DFT results

[DFT-PBE] NaLaO2 (sodium lanthanum oxide) (I41/amd, #141), (110) slab, 6.8 Å thick layer: surface energy σ = 1.10 J m⁻²
[DFT-PBEsol] TaTiV2Si8 (tantalum titanium vanadium silicide) (C222, #21): calculated energy band gap = 0.00 eV
[GFN1-xTB (tight binding)] Cu6BrCl5 (P31m): aggregate compressional wave velocity V_P = 4.249 km/s, v_t (polycrystal) = 1.725 km/s, Debye temperature from elastic constants = 209.3 K
[PET-OMAD-S (machine-learned potential)] Cu2ZrP2 (copper zirconium phosphide) (P-3m1, #164), (0001) slab, 12.2 Å thick layer: surface energy σ = 0.80 J m⁻²
[DFT-PBE] VWN2 (vanadium tungsten nitride) (P-6m2, #187), O_N, 5.56% O substitution: electronic DOS in a window of about ±0.4 eV centered on the Fermi energy = 0.518 states/eV per atom
[PBEsol+D3(BJ)] In2SiGeO7 (Cm, #8) (remark: doubtful: it includes the strain energy of another functional's geometry): E_f = -2.01 eV per atom
[r2SCAN+SOC] NaTh3 (Pm-3m), K substituting for Na, 1 in 8: electronic DOS in a window of about ±0.4 eV centered on the Fermi energy = 1.311 states/eV per atom
[PET-OMat-S+D3(BJ) (machine-learned potential)] InGaSe2 (Pm): lowest optical-branch frequency at the BZ center (negative for an imaginary mode) = 17.54 cm-1
[DFT-PBE] Cs4LiAgV2O8 (Cm, #8) (remark: doubtful: it includes the strain energy of another functional's geometry): E_f = -2.02 eV per atom
[DFT-PBE] Fe2SeTe (P-6m2): length of lattice vector a = 4.027 Å, c lattice constant = 5.098 Å, volumetric mass density = 7.381 g/cm3, average nearest-neighbour interatomic distance = 2.518 Å, closest atom–atom distance = 2.383 Å
[DFT-PBEsol] Cu2CoSnS4 (copper cobalt tin sulfide) (I-42m, #121), Sn_i^×, vs. pure elements, 32 atoms/cell: defect formation enthalpy ΔH_f = 1.83 eV
[DFT (LDA)] AlGaP2 (aluminum gallium phosphide) (P-4m2, #115): volume = 19.9 Å³ per atom
[DFT (r2SCAN)] Pb2ZrTiO6 (lead zirconium titanium oxide) (P4mm, #99): volume = 13.7 Å³ per atom
[PBEsol+D3(BJ)] Ni3Sn-type Mg3Cd, C_i^×, cell size N_atoms = 24 (remark: doubtful): electronic DOS in a window of about ±0.4 eV centered on the Fermi energy = 0.391 states/eV per atom
[DFT-PBEsol] InSb (indium antimonide), Cd_In, on 1 of 16 sublattice sites (remark: doubtful): total spin magnetic moment of the cell = 0.088 μ_B, max. atomic spin moment m_s = 0.004 μ_B
[DFT-PBE] Ba6GaBiO2 (barium gallium bismuth oxide) (P4/mmm, #123): electronic DOS in a window of about ±0.4 eV centered on the Fermi energy = 0.483 states/eV per atom